Computed values

Within HSE06@PBE, GaAl₄As₅ (space group Imm2) is found to have a calculated Eg of 2.1 eV.